* Ca-Pt-Al compound CaPt2Al2 in I4/mmm, no. 139, (101) face, outermost layer a half layer of Ca, subsurface Al: r2SCAN meta-GGA isotropic part of the surface stress tensor (positive for tension) 0.7 N/m
* ordered MgSnAs1.5P0.5 in C2, no. 5, neodymium substituting for magnesium: HSE06 hybrid DFT (remark: 4f levels left out) (+1/0) level relative to the valence band maximum 1.47 eV, donor ionization energy (+1/0) 0.01 eV